DFT results

With r²SCAN+rVV10, we obtain for a surface Hf atom (bonded to 6 O, and to N of the adsorbate; 1.6 Å below the adsorbate-free surface's top heavy atom) beside intact adsorbed pyridine on hydroxylated monoclinic HfO₂ (-111) facet with 2.3 terminal OH and 2.3 μ-OH groups per nm² (at a coverage of 0.76/nm²) a minimum bond distance r_min(Hf–O) of 2.05 Å, a d_max(Hf–O) of 2.23 Å and a Hf–N(ads) bond length of 2.41 Å.

Calculations on N_O–V_O in β-Ga₂O₃ (C2/m) (charge 0, spin 1/2, on the O site with 3 Ga at a mean 1.91 Å and the O site with 4 Ga at a mean 2.01 Å, about Cs symmetry, nucleus: O with 3 Ga at 1.84 to 1.95 Å, 3.25 Å from the atom with the most spin, mean of 2 alike) with PBEsol on HSE06 geometries (remark: this charge is never the stable one) yield an isotropic hyperfine interaction with the oxygen-17 nucleus of -16.7 MHz, an anisotropic ¹⁷O hyperfine coupling constant b (A∥ = a + 2b) of -1.61 MHz, a CQ(¹⁷O) of 4.75 MHz and a spin-up minus spin-down electron count in the atom's Voronoi cell of 0.021 electrons.

Calculations on the reaction O-H* + Ru(EtCp)2 → O-Ru(EtCp)* + EtCpH (Ru(EtCp)2 = bis(ethylcyclopentadienyl)ruthenium) at a full inhibitor layer of acetylacetone (enol) (bound by Hacac → C5H7O2* + H*; 0.7 per nm²) on non-crystalline SiO₂ with 4.1 surface OH groups per square nanometer (surface cell area 1.45 nm², p = 10 Pa) with transition-state theory on ωB97M-V//r²SCAN+rVV10 (remark: not checked against measurements; one patch of a glass that a learned potential made; the product can fall back, so it assumes a further step that takes 1 s; the slab has a lower form; with estimated vibrations) yield a log10 of the net turnover frequency in s⁻¹ at 150 °C, neglecting competing reactions of -17.9, a log10 of the net turnover frequency in s⁻¹ at 250 °C, neglecting competing reactions of -16.5 and a log10 of the net turnover frequency in s⁻¹ at 350 °C, neglecting competing reactions of -14.2.

Calculations on an O atom (bonded to 1 In, 1 Ga and 1 Zn at 1.85 to 2.21 Å) in low-density a-InGaZnO₄ model with ρ = 5.24 g·cm⁻³ (defect-free, melt-quenched sample 6) with r²SCAN with semicore states (remark: such values missed their lab check; a learned potential made the glass) yield a nuclear quadrupole coupling constant C_Q of ¹⁷O of 4.89 MHz.